DFT results

| formula | symmetry | system | method | result |
|---|---|---|---|---|
| TaNbW2 | P4/mmm | Hf substituting for Ta, 1 in 8 | DFT-r2SCAN | substitution energy 0.75 eV |
| LaScI2Br2 | Pm | - | rVV10 | density of states within about 0.4 eV of the Fermi level 0.778 states/eV per atom; shear modulus (Hill average) 9.74 GPa; Young's modulus (Hill average) 25.38 GPa; energy of mixing from ScIBr and LaIBr in the P21/m structure 18.11 meV/atom; Poisson's ratio (Hill average) 0.303 |